We ran r²SCAN+rVV10 on single Rh atom on suspended 1H-MoS$_{2}$ monolayer with a 21.8° 5-7 tilt grain boundary having S-S bonds (at the preferred binding site) (remark: the spin state depends on the k-mesh) and found that its Hirshfeld magnetic moment of Rh is 0.00 Bohr magnetons and its total spin moment M$_{tot}$ is 3 Bohr magnetons.